Simulation summary

formula & system & method & remark & dissolution energy of rutile TiO$_2$ with displaced host cations forming monoclinic ZrO$_2$ [eV per Ti] \\
\hline
freestanding (-111)-oriented monoclinic ZrO$_2$ (P21/c) thin film with a thickness of 6 cation layers & with 2 H2O taken up on each face, doped with 1 Ti for Zr per 44 Å² cell, dopants in the second cation layer & r2SCAN+rVV10 & not checked against measurements & 0.367 \\